Computed values

With r²SCAN+D3(BJ)-ATM, we obtain for a two-dimensional crystal of PdF₄ (#64) (thickness of 2 layers) a cleavage energy Ecl of 0.26 J/m^2.
Calculations on a sheet of ZrTeSe4 (C2/m) (1 layer) with MACE-MPA-0+D3(BJ) (machine-learned potential) yield a cleavage energy Ecl of 0.42 J/m^2.
With rVV10, we obtain for a two-dimensional crystal of ordered MoSe₁.₅Te₀.₅ (#6) (1 ML) a cleavage energy Ecl of 0.43 J/m^2.
With r²SCAN+D3(BJ), we obtain for a two-dimensional crystal of NiSe₂ (#164) (thickness of 5 layers) a cleavage energy Ecl of 0.64 J/m^2.